DFT results

At the r2SCAN with HSE06's shift level, HfO$_{2}$-La$_{2}$O$_{3}$-Al$_{2}$O$_{3}$ glass (molar ratio 54:27:19) (remark: a learned potential made the glass) shows a calculated Tauc gap energy E$_{T}$ of 5.575 eV and a n(633 nm) of 1.987.
According to r2SCAN with HSE06's shift, Sb$_{59}$Te$_{28}$Si$_{8}$Se$_{5}$ glass (remark: a learned potential made the glass; this method failed a lab check: Tauc gap, between like materials) has a calculated Tauc gap energy E$_{T}$ of 0.390 eV.
At the r2SCAN with HSE06's shift level, Al$_{2}$O$_{3}$-HfO$_{2}$-Y$_{2}$O$_{3}$-TiO$_{2}$ glass (molar ratio 31.7:36:12.2:20.1) (remark: a learned potential made the glass) shows a calculated Tauc gap energy E$_{T}$ of 4.460 eV and a n(633 nm) of 1.936.
At the r2SCAN with HSE06's shift level, Y$_{2}$O$_{3}$-Nb$_{2}$O$_{5}$ glass (molar ratio 62:38) (remark: a learned potential made the glass) shows a calculated Tauc gap energy E$_{T}$ of 4.650 eV and a n(633 nm) of 2.074.
According to r2SCAN with HSE06's shift, amorphous Sn58Zn27W15 oxide (remark: a learned potential made the glass) has a calculated Tauc gap energy E$_{T}$ of 3.067 eV and a n(633 nm) of 2.068.
At the r2SCAN with HSE06's shift level, HfO$_{2}$-Y$_{2}$O$_{3}$ glass (molar ratio 71.8:28.2) (remark: a learned potential made the glass) shows a calculated Tauc gap energy E$_{T}$ of 5.498 eV and a n(633 nm) of 2.044.
According to r2SCAN with HSE06's shift, amorphous Sn8Se81S11 (remark: a learned potential made the glass; this method failed a lab check: Tauc gap, between like materials) has a calculated Tauc gap energy E$_{T}$ of 1.441 eV.
At the r2SCAN with HSE06's shift level, Se$_{72}$Ge$_{23}$Ga$_{5}$ glass (remark: a learned potential made the glass; this method failed a lab check: Tauc gap, between like materials) shows a calculated Tauc gap energy E$_{T}$ of 1.661 eV.
According to r2SCAN with HSE06's shift, amorphous Hf42Al40Zr18 oxide (remark: a learned potential made the glass) has a calculated Tauc gap energy E$_{T}$ of 5.451 eV and a n(633 nm) of 1.974.
At the r2SCAN with HSE06's shift level, Te$_{39}$Ge$_{36}$As$_{25}$ glass (remark: a learned potential made the glass; this method failed a lab check: Tauc gap, between like materials) shows a calculated Tauc gap energy E$_{T}$ of 0.509 eV.
According to r2SCAN with HSE06's shift, SnO$_{2}$-ZnO glass (35 mol% ZnO, balance SnO$_{2}$) (remark: a learned potential made the glass) has a calculated Tauc gap energy E$_{T}$ of 2.135 eV and a n(633 nm) of 2.089.
At the r2SCAN with HSE06's shift level, amorphous Sn9Te74S17 (remark: a learned potential made the glass; this method failed a lab check: Tauc gap, between like materials) shows a calculated Tauc gap energy E$_{T}$ of 0.543 eV.
According to r2SCAN with HSE06's shift, Ta$_{2}$O$_{5}$-Bi$_{2}$O$_{3}$-SiO$_{2}$ glass (molar ratio 58.4:18.6:23) (remark: a learned potential made the glass) has a calculated Tauc gap energy E$_{T}$ of 4.493 eV and a n(633 nm) of 2.088.
According to r2SCAN with HSE06's shift, SiO$_{2}$-P$_{2}$O$_{5}$-Al$_{2}$O$_{3}$ glass (molar ratio 74.2:15.7:10.1) (remark: a learned potential made the glass) has a calculated Tauc gap energy E$_{T}$ of 7.449 eV and a n(633 nm) of 1.475.
According to r2SCAN with HSE06's shift, ZrO$_{2}$-Ta$_{2}$O$_{5}$-La$_{2}$O$_{3}$ glass (molar ratio 78.8:17.6:3.6) (remark: a learned potential made the glass) has a calculated Tauc gap energy E$_{T}$ of 4.873 eV and a n(633 nm) of 2.157.
According to r2SCAN with HSE06's shift, Al$_{0.65}$Y$_{0.27}$Si$_{0.08}$O$_{1.3}$N$_{0.16}$ glass (remark: a learned potential made the glass) has a calculated Tauc gap energy E$_{T}$ of 5.044 eV and a n(633 nm) of 1.794.
At the r2SCAN with HSE06's shift level, Al$_{2}$O$_{3}$-HfO$_{2}$-Ta$_{2}$O$_{5}$-Y$_{2}$O$_{3}$ glass (molar ratio 24.2:43.8:18.8:13.3) (remark: a learned potential made the glass) shows a calculated Tauc gap energy E$_{T}$ of 5.052 eV and a n(633 nm) of 1.996.
At the r2SCAN with HSE06's shift level, Se$_{42}$S$_{37}$Ge$_{21}$ glass (remark: a learned potential made the glass; this method failed a lab check: Tauc gap, between like materials) shows a calculated Tauc gap energy E$_{T}$ of 2.010 eV.
According to r2SCAN with HSE06's shift, Se$_{94}$Sb$_{6}$ glass (remark: a learned potential made the glass; this method failed a lab check: Tauc gap, between like materials) has a calculated Tauc gap energy E$_{T}$ of 1.352 eV.
According to r2SCAN with HSE06's shift, ZrO$_{2}$-HfO$_{2}$-SiO$_{2}$-MgO glass (molar ratio 30:25:25:20) (remark: a learned potential made the glass) has a calculated Tauc gap energy E$_{T}$ of 5.550 eV and a n(633 nm) of 1.901.
At the r2SCAN with HSE06's shift level, TiO$_{2}$-Nb$_{2}$O$_{5}$ glass (molar ratio 69.3:30.7) (remark: a learned potential made the glass) shows a calculated Tauc gap energy E$_{T}$ of 4.038 eV and a n(633 nm) of 2.328.
According to r2SCAN with HSE06's shift, amorphous Si56Ba19B13Al12 oxynitride with 46% N (remark: a learned potential made the glass) has a calculated Tauc gap energy E$_{T}$ of 4.650 eV and a n(633 nm) of 1.774.
At the r2SCAN with HSE06's shift level, Se$_{87}$Te$_{7}$As$_{6}$ glass (remark: a learned potential made the glass; this method failed a lab check: Tauc gap, between like materials) shows a calculated Tauc gap energy E$_{T}$ of 1.318 eV.
According to r2SCAN with HSE06's shift, SiO$_{2}$-Al$_{2}$O$_{3}$-Y$_{2}$O$_{3}$ glass (molar ratio 83:13.5:3.5) (remark: a learned potential made the glass) has a calculated Tauc gap energy E$_{T}$ of 6.560 eV and a n(633 nm) of 1.515.